Computed values

When an iridium atom occupying a strontium lattice site in Aurivillius-phase SrBi₂Ta₂O₉ (Cmc2₁) is calculated with r²SCAN, the net atomic charge of Ir from Bader analysis, defect charge state +3 is 1.88 e, the net atomic charge of Ir from Bader analysis, defect charge state +2 is 1.70 e, the net atomic charge of Ir from Bader analysis, defect charge state +1 is 1.36 e and the net atomic charge of Ir from Bader analysis, defect charge state -1 is 0.62 e.